amorphous indium gallium oxide with an atomic In:Ga ratio of 1:2, O atom (bonded to 1 In and 2 Ga at 1.91 to 2.10 Å), quenched structure 3, no defects by r2SCAN with semicore states (remark: such values missed their lab check; a learned potential made the glass) => quadrupole coupling C_Q of ¹⁷O 3.38 MHz